Calculated properties

According to r2SCAN, N at a Σ = 13 (510)[001] symmetric tilt GB in body-centred cubic W (most stable interstitial site, one solute atom per 0.77 nm²) (remark: this method missed its lab check) has a segregation energy from an interstitial site in bulk W (negative if bound) of -2.71 eV.